Computed values

| formula | space group | functional | computed band gap [eV] |
|---|---|---|---|
| Cd2HgSeTe2 | Cm | HSE | 0.83 |